Calculated properties

TASK on r²SCAN+rVV10 geometries run on zero-bias MIM junction of FE Hf0.5Zr0.5O2(001) (Pca2_1) with Mo(110) on both sides, 8 cation planes thick, ordered alloy, bcc Mo strained to fit the film, abrupt single-domain model, polarization counted from cubic fluorite, with Ta in place of the metal of the electrode's first plane at its top interface, polarized away from the top interface (remark: the same calculation in HSE06 missed its lab check) finished: electron barrier height for polarization directed away from the interface = 1.57 eV, electron SBH at the interface on the head side of the polarization vector = 1.80 eV, Schottky barrier for holes Φ_Bp (P away from the contact) = 3.78 eV, p-type Schottky barrier with polarisation pointing towards the interface = 3.55 eV
harmonic transition-state theory on RPBE//rev-vdW-DF2 run on reaction Ni(CH2CHCH2)(Cp)* → Ni(CH2CHCH2)* + (Cp)* on Ni-terminated δ-Ni2Si(100) (axes b < a < c) precovered with 7.6 H per nm², 1.05 nm² cell (remark: the layer rearranges into a higher form than its reference, and a lower one may exist; an adsorbate's ring lies on the surface, and has nearly left its metal; may be too fast, as any rise to the separated fragments isn't counted; the reactant is unbound in this method, so this means little) finished: log₁₀ of the forward rate constant k_f (s⁻¹) at 200 °C = 12.6, log₁₀ of the forward rate constant k_f (s⁻¹) at 300 °C = 12.8, log₁₀ of the forward rate constant k_f (s⁻¹) at 400 °C = 12.8
rev-vdW-DF2 with HSE06 band edges run on triclinic Ge4Se3S (space group No. 2), Re_Ge, an ordered alloy, on the 2i site with 1 S + 2 Se neighbours at a mean 2.53 Å, with the pure elements as reservoirs (remark: not checked against measurements) finished: midgap formation energy = 2.19 eV, defect charge state q (E_F at midgap) = -1 e
r²SCAN + transition-state theory run on a-In-Ga-Zn-O (In:Ga:Zn = 1:1:4) containing an H_i defect, 156-atom sample no. 2 (remark: a learned potential made the glass; the activation energy is too high, to judge by measurements) finished: log10 diffusion coefficient (cm²/s) of the defect with charge +1 at T = 100 °C = -16.2, log10 diffusion coefficient (cm²/s) of the defect with charge +1 at T = 200 °C = -13.1, log10 diffusion coefficient (cm²/s) of the defect with charge +1 at T = 300 °C = -11.0, log10 diffusion coefficient (cm²/s) of the defect with charge +1 at T = 400 °C = -9.6
rev-vdW-DF2//r²SCAN+rVV10 run on chlorine-terminated (100) surface of Si0.5Ge0.5 in the 2×1 reconstruction, each dimer atom singly capped, following adsorption of 13.1 oxygen atoms per square nanometer, 1.23 nm² cell (remark: a rebuilt layer, which a real surface needn't reach; one random arrangement of the alloy; r2SCAN+rVV10 missed its lab check on level shifts) finished: ΔE_vac vs. the unmodified surface (referenced to the potential deep in the slab) = -0.18 eV
HSE06 run on zinc-blende BP (space group F-43m), Sc on B's site finished: lowest stable net charge = 0.00 e
r²SCAN ΔSCF on r²SCAN+rVV10 geometries run on (0001)-oriented β-Si3N4 with surface concentrations of 6.0 × 10¹⁴ NH2/cm² and 6.0 × 10¹⁴ NH/cm², W atom (in a molecule with no bond to the surface; bonded to 4 N) of intact adsorbed W(NtBu)2(NMe2)2, coverage 0.67 per nm² (remark: its lab check passed, but had no case like this; its calibration, in a metal, may not carry over; less sure for a transition metal in a compound) finished: binding energy E_b of the tungsten 4f7/2 level with respect to the vacuum level of the surface without adsorbates (calibrated to one measured line) = 37.51 eV
optB88-vdW on rev-vdW-DF2 geometries run on clean palladium (111) surface, ordered monolayer of the thiol C12H26S (R-SH → RS* + ½ H2, R = dodecyl), 4.36 molecules per nm², 2 per cell (remark: not checked against measurements; r2SCAN+rVV10's magnetism here may be an artefact; noisy by about 0.05 eV) finished: bare-surface work function Φ_0 = 5.58 eV
HISS run on N_O in amorphous Ga-Zn oxide (Ga:Zn = 1:2), at an O site originally bonded to Ga at 1.86 Å, Ga at 1.88 Å, Zn at 1.96 Å (remark: a learned potential made the glass; not checked against measurements, and a related check on crystals missed; a single hole may be bound too weakly; one site in one model) finished: effective correlation energy U = 0.72 eV
RPBE at r²SCAN's lattice run on polar orthorhombic hafnium dioxide (space group No. 29), nearest-neighbor C_O–Sc_Hf pair, charge +3, at a 3-fold site of O, C1 symmetry, local vibrational mode: the 3rd highest of 3 (remark: its lab check passed, but had no case like this; may lie within the host's longitudinal optical band) finished: harmonic frequency = 799 cm-1
r²SCAN+rVV10 run on a-MgSiO3, reaction Mg-O + H2 → Mg-H + H-O of one molecule with one Mg-O bond, at one 1.99 Å bond picked as typical, with the attacked Mg bonded to 5 O, and the leaving O to 1 Si and 2 Mg at angles of 121° and 145° to the bond, at the transition state (remark: a learned potential made the glass; other bonds change too; the attacked bond doesn't fully break; a higher saddle may lie on the way) finished: Bader charge on the attacked Mg atom = 1.68 e, AIM charge on the departing oxygen atom = -1.52 e, net Bader charge on the reacting molecule's attacking H = -0.70 e, transferred-H Bader charge = 0.62 e
G0W0 from r²SCAN + r²SCAN relaxation energies run on orthorhombic silicon carbodiimide nitride (space group No. 41), Rh_C (remark: less sure for a partly filled d or f shell; the host's gap may be too narrow; not converged with the cell's size; not checked against measurements) finished: ε(+1/0) − E_v = 2.25 eV